## HfAc2N2Te2 (I4/mmm, no. 139)
PBEsol results
elastic stiffness coefficient c13: 34.11 GPa
elastic stiffness coefficient c33: 78.18 GPa
elastic stiffness coefficient c44: 39.33 GPa
50th-percentile optical transition energy: 4.029 eV
νH: 0.221
speed of sound (longitudinal, polycrystalline): 3.988 km s⁻¹

## RhCs3F6 (R-3, no. 148)
optB88-vdW results
calculated energy gap: 2.14 eV

## full-Heusler TiFe2Ge (Fm-3m)
PBEsol results
K0: 235 GPa

## Zr3P (I-4, no. 82)
BEEF-vdW results
formation energy: -0.84 eV/atom

## NbRu2Ni (P4/mmm)
HSE06 results
remark: doubtful: it includes the strain energy of another functional's geometry
formation energy: -0.27 eV/atom

## MnFe3Co2Pt4 (Pmm2)
optB86b-vdW results
density of states within about 0.2 eV of the Fermi energy: 1.154 states/eV per atom
degree of spin polarisation around EF: -46.77 %
largest atomic spin magnetic moment: 3.115 Bohr magnetons

## La2YBiTe2 (Imm2), +2.4% uniaxial strain along [001], other dimensions held
PBEsol results
calculated energy gap: 0.00 eV

## GaZnLa (C2/m, no. 12)
rev-vdW-DF2 results
calculated energy gap: 0.00 eV